r2SCAN+rVV10 run on freestanding (211)-oriented antipolar Pbca HfO2 thin film with a thickness of 5 cation layers, indexed on a 10.0 × 5.2 × 5.0 Å cell, bare (remark: the same calculation in HSE06 missed its lab check; the k-mesh can miss a band edge) finished: bulk-referenced ionization potential (average of the two surfaces) = 7.60 eV
one-shot HSE06 on r2SCAN+rVV10 orbitals and geometries run on unsupported 5-cation-layer (111) slab cleaved from ferroelectric o-ZrO2 (Pca21), polar axis c, with 6 H2O taken up on each face per 46 Å² cell (remark: not checked against measurements; some molecules are loosely bound and turn easily; sensitive to the arrangement of H; the k-mesh can miss a band edge) finished: ionization energy at the positive polar face = 5.26 eV, ionization energy (IE) at the face with negative polarization charge = 8.00 eV, P+ surface electron affinity = 0.74 eV, P− surface electron affinity = 3.49 eV, calculated energy band gap (counting any surface states) = 4.51 eV
r2SCAN+rVV10 run on unsupported 6-cation-layer (111) slab cleaved from ferroelectric o-Hf0.5Zr0.5O2 (Pca21), polar axis c, Hf and Zr in alternate planes, 1×2 cell, with 2 × (OH⁻ added on the positive face and H⁺ added on the negative face) per 91 Å² cell (remark: not checked against measurements; sensitive to the arrangement of H; the k-mesh can miss a band edge) finished: ionization energy at the positive polar face = 6.58 eV, ionization energy (IE) at the face with negative polarization charge = 5.94 eV, P+ surface electron affinity = 2.52 eV, P− surface electron affinity = 1.88 eV, calculated energy band gap (counting any surface states) = 4.06 eV